Calculated properties

PBEsol predicts that the (010) surface plane of WSi2C3 in Imm2 (4.8 Å thick film) has a density of electronic states g(E) within roughly 0.2 eV on either side of the Fermi level of 0.138 states/eV per atom. r²SCAN gives the (0001) surface plane of Al3Cr in P63/mmc (6.8 Å thick film) a density of electronic states g(E) within roughly 0.2 eV on either side of the Fermi level of 0.456 states/eV per atom, an electron spin polarization in an energy window around EF of -36.56 % and a max. atomic spin moment ms of 3.421 Bohr magnetons. PBEsol gives the (11-20) surface of YAuSi in P-6m2 (8.5 Å film) a density of electronic states g(E) within roughly 0.2 eV on either side of the Fermi level of 0.685 states/eV per atom. PBEsol gives the (10-10) surface plane of In3PtIr2Mg3 in P-62m (6.6 Å thick film) (remark: doubtful) a density of electronic states g(E) within roughly 0.2 eV on either side of the Fermi level of 0.523 states/eV per atom. r²SCAN predicts that the (110) surface of Ti5MnRh4 in P4/mmm (8.4 Å film) has a density of electronic states g(E) within roughly 0.2 eV on either side of the Fermi level of 0.756 states/eV per atom. LDA gives the (100) surface plane of ZnRh2Nb in I4/mmm (8.1 Å thick film) a density of electronic states g(E) within roughly 0.2 eV on either side of the Fermi level of 0.867 states/eV per atom. PBEsol gives the (11-20) surface plane of Sn2Ge3C in P3m1 (5.9 Å thick film) a density of electronic states g(E) within roughly 0.2 eV on either side of the Fermi level of 0.388 states/eV per atom. r²SCAN-L predicts that Ti2SiAsTe2 in P-4m2 has a density of electronic states g(E) within roughly 0.2 eV on either side of the Fermi level of 0.353 states/eV per atom. PBEsol gives the (100) surface plane of MgCaSb in I4/mmm (6.6 Å thick film) a density of electronic states g(E) within roughly 0.2 eV on either side of the Fermi level of 0.454 states/eV per atom. r²SCAN gives the (101) surface plane of In4Rh5Mn in P4/mmm (6.2 Å thick film) a density of electronic states g(E) within roughly 0.2 eV on either side of the Fermi level of 0.471 states/eV per atom, an electron spin polarization in an energy window around EF of 16.45 % and a max. atomic spin moment ms of 3.994 Bohr magnetons. PBEsol gives the (111) surface plane of Sc6Mg2O in Fm-3m (5.2 Å thick film) a density of electronic states g(E) within roughly 0.2 eV on either side of the Fermi level of 1.718 states/eV per atom. PBEsol predicts that Y3Cu2 in Cmmm has a density of electronic states g(E) within roughly 0.2 eV on either side of the Fermi level of 1.014 states/eV per atom.